RPBE ΔSCF on r²SCAN+rVV10 geometries predicts that a C atom (in CO; bonded to O, and to Ru of the surface; one of 2 alike) of the adsorbed product of the step W(CO)5* → W(CO)4* + CO* (earlier: W(CO)6 dissociates at its bond to CO) on bare Ru(0001) (coverage 0.99 per nm²) (remark: its lab check passed, but had no case like this; the product may have lower forms) has a C 1s core-level binding energy relative to E_F (calibrated against one experimental peak) of 285.41 eV. r²SCAN ΔSCF on r²SCAN+rVV10 geometries gives a C atom (in C4H12N2Zr; bonded to 3 H and N; one of 4 alike) of the adsorbed product of the step O-H* + O-Zr(NMe2)3* → (O)2Zr(NMe2)2* + HNMe2 (earlier: Zr(NMe2)4 binds at O-H and loses NMe2 as HNMe2) on a-SiO2 functionalized with OH at 4.1 groups/nm² (adsorbate coverage of 0.69 per nm²) (remark: its lab check passed, but had no case like this; one small patch, and a learned potential made the glass; the surface is metastable, as it has a lower form; the product may have lower forms) a C 1s core-level binding energy (CLBE, from the surface's pre-adsorption vacuum level, aligned to one measured peak) of 291.17 eV. r²SCAN ΔSCF on r²SCAN+rVV10 geometries predicts that a C atom (bonded to 2 C and N) of intact adsorbed aniline on bare monoclinic-phase HfO2 (-111) substrate (adsorbate coverage of 0.76 per nm²) (remark: its lab check passed, but had no case like this) has a C 1s core-level binding energy (CLBE, from the surface's pre-adsorption vacuum level, aligned to one measured peak) of 291.30 eV. PBEsol ΔSCF on r²SCAN+rVV10 geometries predicts that a C atom (bonded to 2 H, O and C) of intact adsorbed EtOH on amorphous Al2O3 with 7.2 OH per nm² (coverage 0.90 per nm²) (remark: one small patch, and a learned potential made the glass; the surface is metastable, as it has a lower form) has a C 1s core-level binding energy (CLBE, from the surface's pre-adsorption vacuum level, aligned to one measured peak) of 292.55 eV. RPBE ΔSCF on r²SCAN+rVV10 geometries predicts that a C atom (in C2H5O; bonded to 3 H and C) of reacted Si(OEt)4 (split into C6H15O3Si (on Mo and O) and C2H5O (on Mo)) on Mo(110) with one threefold-site O atom per two top-layer Mo atoms (2×1 periodicity) (adsorbate coverage of 0.89 per nm²) (remark: its lab check passed, but had no case like this; other products may be lower) has a C 1s core-level binding energy relative to E_F (calibrated against one experimental peak) of 285.00 eV.